First-principles data

Crystal; Space group; Functional; Aggregate compressional wave velocity VP [km/s]; Shear sound speed (polycrystalline) [km/s]; Elastic Debye temperature θD [K]; experimental value
In4Ga2P3SbAs2; Cm, no. 8; MACE-MPA-0 (machine-learned potential); 4.301; 2.270; 252.0; -
ordered LaMg0.75Zn0.25; Im-3m, no. 229; r²SCAN; 3.720; 2.154; 228.9; -
AlIn2Ga3Sb6 (aluminum indium gallium antimonide); P31m, no. 157; PET-OMAD-S (machine-learned potential); 3.723; 2.042; 216.7; -
rock-salt ZrN; -; PET-OMAD-S (machine-learned potential); 7.513; 4.251; 618.7; Debye temperature 515 K (calorimetric)
In4Al2B2SbAs7; Amm2, no. 38; MACE-MPA-0 (machine-learned potential); 4.246; 2.116; 243.3; -
In6PNAs2Sb2; Cm, no. 8; PET-MAD-S 1.6 (machine-learned potential); 3.949; 2.059; 228.0; -
In2GaAlSb3As; Pmm2, no. 25; PET-OMat-S (machine-learned potential); 3.859; 2.164; 227.0; -
Zr3TiRe8; P3m1; GGA-PBEsol; 4.968; 2.205; 289.4; -